When GeO₂(110) (P4₂/mnm) on top of CrN(100) (Fm3̄m) is calculated with r2SCAN+rVV10 with HSE06 band edges, the valence band lineup (GeO₂ measured from CrN) is -2.72 eV and the conduction band lineup (GeO₂ measured from CrN) is -0.584 eV.

We ran DFT-r2SCAN on MoPt on amorphous HfSiO4 (remark: a learned potential made the glass) and found that its vacuum work function of the electrode cleaved from the insulator is 4.49 eV and its unrelaxed W_sep is 1.24 J/m².